First-principles data

h-BN, O dopant on a N site next to an O dopant on a N site (ON–ON), at the measured lattice, charge -1, spin 1/2, about C1 symmetry, nucleus: B with 3 N at 1.44 to 1.48 Å, 3.47 Å from the atom with the most spin / r2SCAN on HSE06 geometries (remark: in a test radical the isotropic part was over 25% off the all-electron value) / isotropic component of the boron-11 hyperfine interaction 5.60 MHz / b(¹¹B) (A∥ = a + 2b) 2.24 MHz